Within optB88-vdW//r²SCAN+rVV10, the reaction O-H* + MoO2Cl2 → O-MoO2Cl* + HCl at a full inhibitor layer of 1,3-diisopropylimidazol-2-ylidene (bound by IiPr + H* → C9H17N2*; 0.7 per nm²) on a-SiO2 with a surface OH coverage of 4.1 per nm² (1.45 nm² periodic slab model) (remark: not checked against measurements; from a constrained structure, not a true saddle; one patch of a glass that a learned potential made; the slab has a lower form) is found to have an apparent activation energy relative to the separated reactants of -0.64 eV and an energy barrier with respect to the adsorbed state of 0.87 eV.